First-principles data

formula & system & method & remark & O 1s BE (vs. E_vac of the adsorbate-free surface, one-point calibration to experiment) [eV] & O 1s core-level shift with respect to the substrate line [eV] \\
\hline
pristine surface of amorphous HfO₂ & surface O atom (bonded to H and 2 Hf; 0.5 Å below the adsorbate-free surface's top heavy atom) beside reacted HCl (split into Cl (on Hf) and H (on O)), 0.84 nm⁻² coverage & HSE06 ΔSCF on r2SCAN+rVV10 geometries & its lab check passed, but had no case like this; one small patch, and a learned potential made the glass; other products may be lower & 537.23 & 1.61 \\